Calculated properties

With DFT-r2SCAN, we obtain for PdCrPaO6 (space group P-31c) a conduction-band effective mass parallel to the ab plane of 2.2 m₀ and an effective mass of electrons along the crystallographic c axis of 1.9 m₀.
Calculations on rutile-type CaBr2 (space group P42/mnm) with r²SCAN+rVV10 yield a conduction-band effective mass parallel to the ab plane of 1.2 m₀ and an effective mass of electrons along the crystallographic c axis of 0.53 m₀.
Calculations on Tl6In3Br14 (space group P3) with r²SCAN+rVV10 yield a conduction-band effective mass parallel to the ab plane of 18 m₀ and an effective mass of electrons along the crystallographic c axis of 22 m₀.
Calculations on Dy2SnS5 (space group Pbam) with DFT-r2SCAN yield an effective mass of electrons along the crystallographic c axis of 0.20 m₀, an electron effective mass along the b axis of 0.23 m₀ and an electron mass parallel to the a-axis of 0.55 m₀.
Calculations on (NH4)3Ta2(NH)3Cl7 (space group Cmcm) with r²SCAN+rVV10 yield an effective mass of electrons along the crystallographic c axis of 2.3 m₀, an electron effective mass along the b axis of 3.2 m₀ and an electron mass parallel to the a-axis of 8.6 m₀.
With DFT-r2SCAN, we obtain for La2MgSiO6 (space group R-3) a conduction-band effective mass parallel to the ab plane of 0.97 m₀ and an effective mass of electrons along the crystallographic c axis of 0.93 m₀.
Calculations on MgNiNpO6 (space group C2/c) with r²SCAN+U yield an electron effective mass along the b axis of 16 m₀ and an electron mass parallel to the a-axis of 26 m₀.
With DFT-r2SCAN, we obtain for Li5USe5 (space group C2/m) an electron effective mass along the b axis of 2.2 m₀, an electron effective mass at 17° from [101] of 6.2 m₀ and an electron effective mass at 11° from [10−1] of 21 m₀.
Calculations on BiNbO4 (space group C2/c) with DFT-r2SCAN yield an effective mass of electrons along the crystallographic c axis of 0.35 m₀, an electron effective mass along the b axis of 0.54 m₀ and an effective electron mass along a* of 24 m₀.
Calculations on NaPmS2 (space group R-3m) with DFT-r2SCAN yield a conduction-band effective mass parallel to the ab plane of 0.50 m₀ and an effective mass of electrons along the crystallographic c axis of 0.68 m₀.
With DFT-r2SCAN, we obtain for ordered Sr0.5Ca1.5UN3 (space group C2/m) an effective mass of electrons along the crystallographic c axis of 0.62 m₀, an electron effective mass along the b axis of 1.2 m₀ and an effective electron mass along a* of 1.6 m₀.
With DFT-r2SCAN, we obtain for Na3CeU2N6 (space group C2/m) an electron effective mass at 14° from [10−1] of 8.3 m₀, an electron effective mass at 27° from [101] of 15 m₀ and an electron effective mass along the b axis of 18 m₀.
Calculations on Zn2Fe3VO8 (space group C2/m) with r²SCAN+U yield an electron effective mass along the b axis of 1.2 m₀ and an electron mass parallel to the a-axis of 3.2 m₀.
With DFT-r2SCAN, we obtain for Cu2Al2Se3S (space group C2) an electron effective mass m* along a direction tilted 7° from the reciprocal axis a* of 0.18 m₀, an effective electron mass at 7° to the c direction of 0.19 m₀ and an electron effective mass along the b axis of 0.20 m₀.
Calculations on AgPtO2 (space group C2/m) with DFT-r2SCAN yield an effective mass of electrons in the [10−1] direction of 0.40 m₀, an electron effective mass along the b axis of 0.63 m₀ and an electron effective mass at 27° from [101] of 0.90 m₀.
Calculations on Li3YSc2Se6 (space group C2/m) with DFT-r2SCAN yield an electron effective mass along the b axis of 0.51 m₀, an effective electron mass at 9° to the a direction of 0.55 m₀ and an effective electron mass at 9° to the ab-plane normal of 0.78 m₀.
Calculations on GeN4H10F6 (space group P2_1/c) with r²SCAN+rVV10 yield an effective electron mass at 24° to the a direction of 0.76 m₀, an electron effective mass at 14° from [101] of 1.2 m₀ and an electron effective mass along the b axis of 2.0 m₀.
With DFT-r2SCAN, we obtain for Ca2MoO5 (space group C2) an effective electron mass at 2° to the a direction of 4.6 m₀, an electron effective mass along the b axis of 23 m₀ and an effective electron mass at 2° to the ab-plane normal of 23 m₀.
With r²SCAN+U, we obtain for MnCrGeF6 (space group Cc) an electron effective mass at 7° from [101] of 2.8 m₀, an electron effective mass along the b axis of 3.9 m₀ and an electron effective mass at 24° from [10−1] of 7.6 m₀.
Calculations on LiLaS2 (space group P2_1/c) with DFT-r2SCAN yield an effective electron mass at 12° to the a direction of 0.67 m₀, an electron effective mass along the b axis of 0.96 m₀ and an effective electron mass at 12° to the ab-plane normal of 1.3 m₀.
Calculations on VO(AsO4) (space group P2_1/c) with DFT-r2SCAN yield an electron mass parallel to the a-axis of 8.8 m₀, an effective electron mass along c* of 20 m₀ and an electron effective mass along the b axis of 20 m₀.
Calculations on BaSn3Te4 (space group Cmmm) with r²SCAN+rVV10 yield an electron mass parallel to the a-axis of 0.11 m₀, an effective mass of electrons along the crystallographic c axis of 0.14 m₀ and an electron effective mass along the b axis of 0.40 m₀.
With r²SCAN+rVV10, we obtain for ZnInGaTe4 (space group I-4) a conduction-band effective mass parallel to the ab plane of 0.30 m₀ and an effective mass of electrons along the crystallographic c axis of 0.36 m₀.
Calculations on ZnCoSnF6 (space group P312) with r²SCAN+U yield a conduction-band effective mass parallel to the ab plane of 42 m₀.